formula, case, method, remark, energy of the segregated solute minus that of the solute on a substitutional site in bulk Mo [eV]
In at the Mo Σ3 (112) symmetric tilt GB with [1-10] tilt axis (bcc), "substituting on the most compressed Mo site, one solute atom per 0.73 nm²", DFT-r2SCAN, this method missed its lab check, 0.02